{"compound": "MnRhTe₄", "space_group": "P2/m, no. 10", "method": "r2SCAN+rVV10", "largest spin moment within a sphere [μB]": 3.61}
{"compound": "K₃Bi₃PuS₈", "space_group": "R3̄m, no. 166", "method": "r2SCAN+rVV10", "largest spin moment within a sphere [μB]": 4.05}
{"compound": "CrVO4-type TiPO4", "space_group": "Cmcm", "method": "r2SCAN+U", "largest spin moment within a sphere [μB]": 0.70, "mean spin splitting in the top 1 eV of filled states [eV]": 0.001, "mean spin splitting in the bottom 1 eV of empty states [eV]": 0.006, "best other order less best altermagnet [meV per magnetic atom]": -0.5}
{"compound": "YNiNpO₆", "space_group": "P3̄1c, no. 163", "method": "r2SCAN+U", "largest spin moment within a sphere [μB]": 1.67}
{"compound": "La₃Al₂Si₂", "space_group": "Immm, no. 71", "method": "r2SCAN", "largest spin moment within a sphere [μB]": 0.19}
{"compound": "ZnMn₂F₆", "space_group": "Pnnm, no. 58", "method": "r2SCAN+U", "largest spin moment within a sphere [μB]": 4.24}
{"compound": "berthierite (FeSb2S4)", "space_group": "Pnma", "method": "r2SCAN", "largest spin moment within a sphere [μB]": 3.37, "best other order less best altermagnet [meV per magnetic atom]": -23}
{"compound": "CrRh₂Ir", "space_group": "P4/mmm, no. 123", "method": "r2SCAN", "largest spin moment within a sphere [μB]": 2.70}
{"compound": "Co6(P3O10)(P2O7)2", "space_group": "P21/m", "method": "r2SCAN+U", "largest spin moment within a sphere [μB]": 2.77, "best other order less best altermagnet [meV per magnetic atom]": -0.8}
{"compound": "Cr₂RhIr", "space_group": "Pmmm, no. 47", "method": "r2SCAN", "largest spin moment within a sphere [μB]": 2.78}
{"compound": "NbMn₄Ru", "space_group": "F4̄3m, no. 216", "method": "r2SCAN", "largest spin moment within a sphere [μB]": 2.61, "mean spin splitting in the top 1 eV of filled states [eV]": 0.119, "mean spin splitting in the bottom 1 eV of empty states [eV]": 0.12, "best other order less best altermagnet [meV per magnetic atom]": 0.7}
{"compound": "Ca₃Fe₂Mo₂O₁₂", "space_group": "P1, no. 1", "method": "r2SCAN+U", "largest spin moment within a sphere [μB]": 3.94}